DFT results

1. lanthanum indium oxide La2InO2 (space group I4/mmm, #139): DFT (r2SCAN) elongation of the equilibrium morphology 1, ECS flatness 1.22, surface energy weighted by Wulff facet area fractions 0.70 J/m^2, E_f of a 5 nm nanoparticle -2.520 eV per atom
2. Sc8TlSe3S9 (space group Pm, #6): DFT (r2SCAN) elongation of the equilibrium morphology 1.11, ECS flatness 4.31, Wulff area ratio A_{hkl}/A_total for the dominant form 69 %, surface energy weighted by Wulff facet area fractions 0.24 J/m^2, E_f of a 5 nm nanoparticle -1.961 eV per atom, sphericity (Wulff construction) 0.61
3. yttrium iridium oxide Y6Ir2O (space group P21/c, #14): DFT (r2SCAN) elongation of the equilibrium morphology 1.01, ECS flatness 1.1, Wulff area ratio A_{hkl}/A_total for the dominant form 15 %, surface energy weighted by Wulff facet area fractions 1.13 J/m^2, E_f of a 5 nm nanoparticle -1.013 eV per atom, sphericity (Wulff construction) 0.95
4. Zr6GeTa2O18 (space group C2/c, #15): DFT (r2SCAN) (remark: with most of the surface rearranged) elongation of the equilibrium morphology 1.04, ECS flatness 4.97, Wulff area ratio A_{hkl}/A_total for the dominant form 71 %, surface energy weighted by Wulff facet area fractions 0.50 J/m^2, E_f of a 5 nm nanoparticle -3.294 eV per atom, sphericity (Wulff construction) 0.61